DFT results

crystal & case & functional & remark & shortest distance from the molecule's F to an inhibitor's H [Å] & precursor Mo height above the top non-hydrogen atom of the undisturbed layer [Å] & Bader charge of the adsorbate [e] \\
\hline
TiN(100) (clean surface) & MoF6 adsorbed on a full inhibitor layer of butanal (bound by butanal → C4H7O* + ½ H2; 5.6 per nm²), surface cell area 1.78 nm² & r2SCAN+rVV10 & it binds more strongly between the inhibitors; the adsorbed precursor is ionized, so this holds only at about one per cell & 2.38 & 0.4 & -0.73 \\